DFT results

r2SCAN run on ScCuSn intermetallic in P6₃mc, at the lattice parameters of ScPtSn finished: product of resistivity and electron mean free path along the c direction = 106.6 10⁻¹⁶ Ω m²
r2SCAN+D4 run on Br1 Ga1 O4 Sb2 in P4/mmm finished: atomic volume = 14.7 A^3/atom
PET-OMAD-S (machine-learned potential) run on NbRh5 in Cmmm, +2.4% biaxial strain in the (001) plane finished: atomic volume = 14.4 A^3/atom
B1WC run on Hg2GeSiAs4 in I-4, +1% uniaxial strain along [001] finished: atomic volume = 24.2 A^3/atom
LDA run on As1 In2 N1 in P3m1, under biaxial strain of -1.5% in the (101̄0) plane finished: atomic volume = 20.6 A^3/atom
r2SCAN run on calcium mercury chloride CaHgCl₂ in R3̄m (remark: without LO-TO splitting) finished: highest Γ-point phonon frequency = 267 cm^-1
HSE06 run on K2MgCdBi2 in P-4m2 finished: calculated energy band gap = 0.49 eV
SCAN run on C2 P1 Sn1 Ti4 in P6̄m2 finished: formation enthalpy = -1.01 eV/atom
MS0 run on zirconium copper germanide ZrCu₂Ge in P6₃/mmc (remark: doubtful: it includes the strain energy of another functional's geometry) finished: formation enthalpy = -0.42 eV/atom
LDA run on Ca4La2AlInO2 in I4/mmm (remark: doubtful: the cell and its end members may not have kept one structure) finished: alloy formation enthalpy from the P4/mmm parent compounds Ca₂LaAlO and Ca₂LaInO = 0.475 meV atom⁻¹
PET-OMat-S (machine-learned potential) run on B1 Ga2 P3 in P3m1, [0001] axis strained uniaxially by +2.4% finished: E_strained − E_unstrained = 6.081 meV atom⁻¹, uniaxial normal stress (compression negative) = 4.578 GPa
r2SCAN run on dysprosium nickel telluride Dy₂Ni₂Te in P6̄m2 finished: formation enthalpy = -0.84 eV/atom
r2SCAN run on TaVAl₂ intermetallic in P4/mmm finished: ab-plane ρ × λ = 14.76 10⁻¹⁶ Ω m², product of resistivity and electron mean free path along the c direction = 9.626 10⁻¹⁶ Ω m²
PBEsol run on sodium gold hydride Na₂AuH₅ in I4mm finished: hole effective mass mh* harmonically averaged over directions = 0.568 m_e, polycrystalline shear modulus in the Voigt-Reuss-Hill approximation = 12.65 GPa, E_Hill = 31.51 GPa, second-order elastic constant C11 = 37.01 GPa, second-order elastic constant C12 = 12.14 GPa
HSE06 run on Pb4CdSTe4 in R3m, +3.6% shear strain between [11-20] and [1-100] finished: wavenumber of the lowest-lying optical phonon at the Brillouin zone centre (negative if imaginary) = 21.48 cm^-1
GW (G0W0 from PBEsol) run on B2 FeSi, under 9 GPa finished: density of states within about 0.2 eV of the Fermi energy = 0.071 states/eV per atom
SCAN+rVV10 run on YAgS2 in P-421m finished: hole effective mass mh* harmonically averaged over directions = 0.662 m_e
LDA run on cubic perovskite CsMgCl3 in Pm-3m finished: highest phonon frequency at q = 0 for the cell used in the calculation = 288.6 cm^-1
PBEsol run on HfAuCuAl in F-43m finished: formation enthalpy = -0.42 eV/atom
r2SCAN run on manganese zinc carbide Mn₃ZnC in Pm3̄m finished: wavenumber of the lowest-lying optical phonon at the Brillouin zone centre (negative if imaginary) = 154.9 cm^-1
vdW-DF3-opt1 run on platinum indium phosphide Pt₅InP in P4/mmm finished: density of states within about 0.2 eV of the Fermi energy = 0.180 states/eV per atom
LAK run on niobium carbide Nb₂C in P3̄m1, under biaxial strain of +2.4% in the (101̄0) plane finished: density of states within about 0.2 eV of the Fermi energy = 0.288 states/eV per atom, average Fermi velocity = 3.644 10⁵ m/s, E_strained − E_unstrained = 17.81 meV atom⁻¹, average of the two in-plane principal stresses (tension taken as positive) = 8.856 GPa
LDA run on palladium oxide PdO₂ in Pa3̄ finished: density of states within about 0.4 eV of the Fermi energy = 0.684 states/eV per atom
PBEsol run on lanthanum ruthenium platinum silicide La₂RuPtSi₆ in Amm2 finished: density = 6.915 g/cm3, average nearest-neighbor distance ⟨dNN⟩ = 2.516 angstrom, a = 6.016 angstrom, length of lattice vector b = 6.025 angstrom, lattice constant c = 9.837 angstrom, average bond length from Pt to its 5 closest atoms = 2.426 angstrom
PBEsol run on lanthanum gold zinc boride LaAu₂Zn₂B in P4/mmm finished: atomic volume = 17.7 A^3/atom
r2SCAN run on strontium palladium arsenide Sr₃PdAs₄ in Immm, under biaxial strain of +2.4% in the (001) plane finished: wavenumber of the lowest-lying optical phonon at the Brillouin zone centre (negative if imaginary) = 47.95 cm^-1
LAK run on C2 Cl4 Lu1 Sc3 in Pm (remark: doubtful: it includes the strain energy of another functional's geometry) finished: formation enthalpy = -1.82 eV/atom
r2SCAN run on CaZn2WO6 in R3 finished: a = 5.374 angstrom, lattice constant c = 14.25 angstrom, density = 6.301 g/cm3, average nearest-neighbor distance ⟨dNN⟩ = 1.930 angstrom, average bond length from Zn to its 3 closest atoms = 1.973 angstrom
PBEsol+D3(BJ) run on H2InIBr4 in P1 finished: electron effective mass = 0.56 m_e
PBEsol run on Be1 Bi4 Cd1 Ge2 in I4̄ (remark: without LO-TO splitting) finished: highest Γ-point phonon frequency = 409 cm^-1
r2SCAN run on InGaAlVAs4 in Pm, +2.4% uniaxial strain along [100] finished: wavenumber of the lowest-lying optical phonon at the Brillouin zone centre (negative if imaginary) = 46.00 cm^-1
r2SCAN run on Ti₂MoAl intermetallic in P4/mmm finished: formation enthalpy = -0.37 eV/atom